DFT results

Within transition-state theory on rev-vdW-DF2//r2SCAN+rVV10 (no better than guessing on published processes), the initial uptake of WOCl4 with no inhibitor on W(110) (clean) vs. a-Al2O3 (7.2 OH nm⁻²) (p_precursor = 10 Pa) (remark: this method missed its lab check on sticking probabilities; first steps on ideal surfaces, not a film's selectivity; one patch of a glass that a learned potential made; the slab has a lower form; this approach missed its lab check on selectivity; uptake on Al2O3 may be too high; uptake on W(110) may be too high) is found to have a log10 of the uptake selectivity for W(110) over Al2O3 (ratio of rates) at 250 °C of 0.0, a log10 of the uptake selectivity for W(110) over Al2O3 (ratio of rates) at 400 °C of 0.0 and a log10 of the uptake selectivity for W(110) over Al2O3 (ratio of rates) at 550 °C of 0.0.